Formula & Space group & experiment & Method & Result \\
\hline
SrCuF$_4$ & Cmc2$_1$, #36 & - & r²SCAN & gap slope with pressure -37.3 meV/GPa; calculated gap slope with log volume 2.60 eV; calculated least direct gap slope with log volume 2.29 eV; log moment slope with log volume 0.07; hydrostatic bulk modulus 69.6 GPa \\
CaV$_2$O$_5$ & Pmmn, #59 & - & r²SCAN+U & gap slope with pressure -12.7 meV/GPa; calculated gap slope with log volume 0.89 eV; calculated least direct gap slope with log volume 0.72 eV; log moment slope with log volume 0.23; hydrostatic bulk modulus 70.5 GPa \\
NaClO$_4$·H$_2$O & C2/c, #15 & - & r²SCAN & gap slope with pressure 143 meV/GPa; calculated gap slope with log volume -2.22 eV; calculated least direct gap slope with log volume -2.15 eV; hydrostatic bulk modulus 15.5 GPa \\
Tl$_3$PO$_4$ & P6$_3$, #173 & - & r²SCAN & gap slope with pressure -86.5 meV/GPa; calculated gap slope with log volume 1.08 eV; calculated least direct gap slope with log volume 0.76 eV; hydrostatic bulk modulus 12.5 GPa \\
KGe$_3$TaO$_9$ & P-6c2, #188 & - & r²SCAN & gap slope with pressure 56.2 meV/GPa; calculated gap slope with log volume -3.69 eV; calculated least direct gap slope with log volume -4.12 eV; hydrostatic bulk modulus 65.6 GPa \\
WMoTeSe$_3$ & P3m1, #156 & - & r²SCAN+rVV10 & gap slope with pressure 56.9 meV/GPa; calculated gap slope with log volume -2.17 eV; calculated least direct gap slope with log volume -2.17 eV; hydrostatic bulk modulus 38.2 GPa \\
Ni2O(BO3) & Pnma & - & r²SCAN+U & gap slope with pressure -0.3 meV/GPa; calculated gap slope with log volume 0.05 eV; calculated least direct gap slope with log volume -0.19 eV; log moment slope with log volume 0.53; hydrostatic bulk modulus 168 GPa \\
BiB$_4$O$_6$(OH)$_3$ & P-1, #2 & - & r²SCAN+rVV10 & gap slope with pressure 49.1 meV/GPa; calculated gap slope with log volume -1.79 eV; calculated least direct gap slope with log volume -2.03 eV; hydrostatic bulk modulus 36.5 GPa \\
type-IV clathrate Si & - & Si (Fd-3m): bulk modulus = 98 GPa (isothermal); Si (diamond, Fd-3m): pressure slope of the gap = -14.1 meV/GPa (300 K) & r²SCAN & gap slope with pressure -40.4 meV/GPa; calculated gap slope with log volume 3.18 eV; calculated least direct gap slope with log volume 3.06 eV; hydrostatic bulk modulus 78.7 GPa \\
thortveitite-type Mn$_2$As$_2$O$_7$ & - & - & r²SCAN+U & gap slope with pressure -6.7 meV/GPa; calculated gap slope with log volume 0.73 eV; calculated least direct gap slope with log volume 0.73 eV; log moment slope with log volume 0.08; hydrostatic bulk modulus 109 GPa \\
HfSnF$_6$ & P2/c, #13 & - & r²SCAN+rVV10 & gap slope with pressure 21.2 meV/GPa; calculated gap slope with log volume -0.86 eV; calculated least direct gap slope with log volume -0.86 eV; hydrostatic bulk modulus 40.5 GPa \\
AuTeCl$_7$ & P-1, #2 & - & r²SCAN+rVV10 & gap slope with pressure 9.2 meV/GPa; calculated gap slope with log volume -0.09 eV; calculated least direct gap slope with log volume 0.03 eV; hydrostatic bulk modulus 10.0 GPa \\
La$_3$CoAlS$_7$ & P6$_3$, #173 & - & r²SCAN & gap slope with pressure -44.8 meV/GPa; calculated gap slope with log volume 2.59 eV; calculated least direct gap slope with log volume 2.43 eV; log moment slope with log volume 0.10; hydrostatic bulk modulus 57.7 GPa \\
Sb$_2$O$_5$ & Cmmm, #65 & - & r²SCAN & gap slope with pressure 74.3 meV/GPa; calculated gap slope with log volume -13.9 eV; calculated least direct gap slope with log volume -14.4 eV; hydrostatic bulk modulus 187 GPa \\
Ca2ZnFeSi4O12 & C2 & - & r²SCAN+U & gap slope with pressure 16.1 meV/GPa; calculated gap slope with log volume -1.81 eV; calculated least direct gap slope with log volume -1.81 eV; log moment slope with log volume 0.00; hydrostatic bulk modulus 112 GPa \\
C$_{13}$H$_{24}$OS$_2$ & P2$_1$, #4 & - & r²SCAN+rVV10 & gap slope with pressure 16.6 meV/GPa; calculated gap slope with log volume -0.19 eV; calculated least direct gap slope with log volume -0.18 eV; hydrostatic bulk modulus 11.3 GPa \\